Computed values

crystal, case, functional, remark, result
gaseous Sb(OH)(OiPr)2, name: hydroxodiisopropoxoantimony, G0W0@ωB97X-D3(BJ)//ωB97X-D3(BJ), not checked against measurements, "binding energy of occupied level 14 (counted from the highest, with levels of like energy grouped) 15.5 eV; binding energy of occupied level 15 (counted from the highest, with levels of like energy grouped) 16.4 eV; binding energy of occupied level 16 (counted from the highest, with levels of like energy grouped) 16.7 eV; binding energy of occupied level 17 (counted from the highest, with levels of like energy grouped) 18.4 eV; binding energy of occupied level 18 (counted from the highest, with levels of like energy grouped) 19.3 eV; binding energy of occupied level 19 (counted from the highest, with levels of like energy grouped) 19.6 eV"
"H elimination from AlH3(N(CH3)3)* on Ru(0001) precovered by 11.8 F/nm², yielding AlH2(N(CH3)3)* + H*", supercell area of 1.02 nm², rev-vdW-DF2, the saddle has no imaginary mode on a rigid slab; the saddle is mainly another motion than the bond's breaking, Al-H distance in the transition state (breaking bond) 1.81 Å; net Bader charge on the adsorbate in the transition state 1.18 e; zero-point correction to the forward barrier 0.00 eV
clean Cu(111) surface after addition of 6.1 N/nm², "recoil ejection of N from the surface, momentum imparted along the outward normal to N lying 0.16 Å below the uppermost atom and held to the surface by 4 N-Cu bonds, 0.66 nm² surface cell at 0 K", r²SCAN molecular dynamics, not checked against measurements, outward kinetic energy left to the N once it has escaped (estimated after a recoil of 6.124 eV) 0.21 eV; outward kinetic energy left to the N once it has escaped (estimated after a recoil of 6.338 eV) 0.53 eV; outward kinetic energy left to the N once it has escaped (estimated after a recoil of 6.79 eV) 1.08 eV; outward kinetic energy left to the N once it has escaped (estimated after a recoil of 7.791 eV) 2.19 eV
the reaction CH3NN* → CH2NN* + H* on Pt(111), -, r²SCAN+rVV10//rev-vdW-DF2, not checked against measurements, reaction energy (each species adsorbed separately) 0.16 eV